r2SCAN+SOC gives Na substituting for Zr (next to 8 In and 4 Zr) in Zr4AuIn3 in P4/mmm (1 in 16) (remark: doubtful: it includes the strain energy of another functional's geometry) a substitution energy E_sub of 1.1 eV.

hybrid DFT (HSE06) gives a P atom occupying an As lattice site in KZnAs in P-6m2, #187 (substituted fraction x = 1/12) (remark: doubtful: it includes the strain energy of another functional's geometry) a substitution energy E_sub of 0.2 eV.

DFT-PBEsol predicts that a Ni atom occupying a Rh lattice site in RhPtCu6 in P4/mmm, #123 (substituted fraction x = 1/4) has a substitution energy E_sub of -0.1 eV.

r2SCAN+rVV10 gives Pb substituting for P (next to 3 P) in P2Se in P21/m (1 in 16) a substitution energy E_sub of 0.6 eV.